Simulation summary

With HSE06, we obtain for an interstitial ruthenium atom (Ru_i) in monoclinic HfO2 in P21/c (charge +1, spin 1/2, about Ci symmetry, nucleus: Hf with 7 O at 2.04 to 2.24 Å, 7.03 Å from the atom with the most spin, mean of 2 alike) (remark: hardly checked against measurements for such a metal; the isotropic part lacks core polarization) a Hf-177 isotropic HFCC of 1.33 MHz and a ¹⁷⁷Hf anisotropic hyperfine parameter b (A∥ = a + 2b) of 0.06 MHz.